Computed values

Li2HfMoO6 (space group R3) by PBE (remark: doubtful: it includes the strain energy of another functional's geometry) -> formation enthalpy -2.44 eV atom⁻¹
Ni3Sb (space group Pm-3m, no. 221) by MACE-MPA-0 (machine-learned potential) -> formation enthalpy -0.14 eV atom⁻¹ [experiment: Ni3Sb (δ, Pmmn): formation enthalpy = -75.3 kJ/mol]